Calculated properties

* ZrO2, tetragonal, S.G. P42/nmc, 37.5% of cation sites occupied by Ce, 0 GPa, Zr20Ce12O64 quasirandom supercell, single configuration: r2SCAN+rVV10 (remark: this method missed its lab check) direction-averaged clamped-strain static permittivity 45.4, lowest principal static κ at fixed strain 26.9, middle principal static relative permittivity at fixed strain 47.3, highest principal static relative permittivity at constant strain 62.0
* Hf0.5Zr0.5O2, tetragonal, S.G. P42/nmc, 6.25% of cation sites occupied by Si, +1% biaxial strain relative to the polar phase's (111) plane, lowest-energy orientation for this phase, one Hf15Zr15Si2O64 SQS cell: DFT-PBEsol (remark: the same calculation in r2SCAN+rVV10 missed its lab check; the tetragonal cell is distorted, and is tetragonal only on average) direction-averaged clamped-strain static permittivity 32.8, static ε_zz at fixed strain, z along the film normal and the fourfold axis at about 55° to z 36.4, lowest principal static κ at fixed strain 23.9, middle principal static relative permittivity at fixed strain 35.2, highest principal static relative permittivity at constant strain 39.2
* anatase TiO2:Ga,Cl (1 Ga replacing Ti, 1 Cl replacing O, 8-formula-unit cell), most stable of the configurations tested, unstressed P1 structure, axes as in ideal anatase with a ≤ b, single-domain constant-strain values at 0 K: DFT (LDA) (remark: the same calculation in r2SCAN+rVV10 missed its lab check) average static dielectric constant 22.6, total (electronic + ionic) dielectric constant along a 28.4, b-axis static dielectric constant 18.1, c-axis static dielectric constant 21.3
* SrTiO3 with the perovskite structure, (001) film clamped to the lattice of SrMoO3, space group Ima2, pseudocubic axes a ≤ b, single domain at 0 K and fixed strain: r2SCAN+rVV10 with PBEsol's Born charges and ε∞ (remark: this method missed its lab check; the cell is polar, so this may be a frozen ferroelectric's response; omits the quantum motion that keeps real SrTiO3 non-polar) average static dielectric constant 93.4, static out-of-plane permittivity 118, total (electronic + ionic) dielectric constant along a 80.9, b-axis static dielectric constant 80.9, c-axis static dielectric constant 118